Computed values

* rutile SnO2 (space group P42/mnm), Ru migration by the interstitial mechanism, path: the lowest for long-range travel, charge +2: r²SCAN (remark: a change of spin could lower the barrier; a rival form or path lies close; the supercell may bias an open shell's anisotropy; not checked against measurements) energy barrier to migration with the cell volume changed hydrostatically by -1.5% 1.845 eV, energy barrier to migration with the cell volume changed hydrostatically by +1.5% 1.707 eV, migration energy at -2% biaxial strain in the (001) plane 1.511 eV, migration energy at +2% biaxial strain in the (001) plane 2.123 eV, migration energy at -1% strain under uniaxial stress along [100], most favorable orientation 1.850 eV, migration energy at +1% strain under uniaxial stress along [100], most favorable orientation 1.911 eV